Calculated properties

HSE06 ΔSCF on r²SCAN+rVV10 geometries gives a surface Hf atom (bonded to 4 F and O, and to C of the adsorbate; 0.2 Å below the adsorbate-free surface's top heavy atom) beside reacted InMe3 (split into C2H6In (on F) and CH3 (on Hf)) on F-terminated m-HfO$_{2}$($\bar{1}$11) (18.3 F nm⁻²) (coverage 0.76 per nm²) (remark: its lab check passed, but had no case like this; the surface is metastable, as it has a lower form; its calibration, in a metal, may not carry over; other products may be lower; less sure for a transition metal in a compound) a Hf 4f7/2 binding energy (referenced to the vacuum level of the adsorbate-free surface, calibrated to one measured line) of 24.46 eV.